- ordered LiMg0.5Zn0.5Sb in P-4m2, No. 115: r2SCAN+rVV10 mean atomic volume 22.6 Å³ per atom
- Zn5Ga16Ge3As24 in P2, No. 3: r2SCAN shear modulus μ 39 GPa, E-modulus 99 GPa
- Ni2Pd5Al8 in R-3m, No. 166: r2SCAN formation energy from the elements -0.77 eV atom⁻¹
- MgAl2Te2Se2 in R-3m, No. 166: HSE06+D3 mean atomic volume 26.3 Å³ per atom
- ordered Ba0.25Sr2.75Fe2O6 in P4mm, No. 99: r2SCAN+U mean atomic volume 14.0 Å³ per atom
- Ti4RuO2 in I4/mmm, No. 139: r2SCAN incompressibility 206 GPa
- Cu10Mn2Sb4S13 in I-42m, No. 121: HSE06 calculated band gap E_g 1.81 eV
- TaNi12CuZn2 in I4/mmm, (101) surface: r2SCAN surface energy 2.39 J m-2
- Rb2SrB3CN2 in C2, No. 5: RPA on RPBE's orbitals, for r2SCAN+rVV10's lowest face RPA surface energy 0.23 J m-2
- Mn9Si2B8 in Immm, No. 71: r2SCAN formation energy from the elements -0.37 eV atom⁻¹
- Pr4O3I4 in Pmm2, No. 25: HSE06 (remark: 4f levels left out) calculated band gap E_g 1.25 eV
- InVO4 in P-1, No. 2: r2SCAN formation energy from the elements -2.23 eV atom⁻¹
- BeCo35O36 in Pm, No. 6: r2SCAN+U shear modulus μ 36 GPa, E-modulus 101 GPa
- Ba4Sr4Ca4H5F19 in P-42m, No. 111: HSE06 magnetization M 0.00 Bohr magnetons per atom
- GdAlTiO5 in P-1: r2SCAN+U incompressibility 166 GPa
- RaCu9Al4 in I4/mcm: r2SCAN incompressibility 101 GPa
- MgZn2O3 in Cmc21, No. 36: r2SCAN+rVV10 density 4.80 g/cm³, energy relative to the most stable decomposition products 41 meV/atom, cohesive energy 4.37 eV atom⁻¹
- Fe2VAl in R3m: r2SCAN mean atomic volume 11.3 Å³ per atom
- InClF2 (010) in Cmcm, No. 63: HSE06, as a correction to r2SCAN+rVV10 HSE06 depth of the valence band maximum below the vacuum level 9.22 eV, E_vac − E_CBM (HSE06, most stable face) 4.55 eV
- GaZr2NS2 in P-3m1, (0001) surface: r2SCAN surface energy 0.34 J m-2
- Sr6MgFe2WO14 in P4/n, No. 85: r2SCAN+U mean atomic volume 12.9 Å³ per atom
- BiCuCl2F2 (001) in C2/c, No. 15: r2SCAN ionization energy 6.08 eV
- B2 NiGa (110), spin-unpolarized: r2SCAN surface energy 1.22 J m-2
- CuAl3O6 in R-3, No. 148: r2SCAN+U shear modulus μ 145 GPa, E-modulus 362 GPa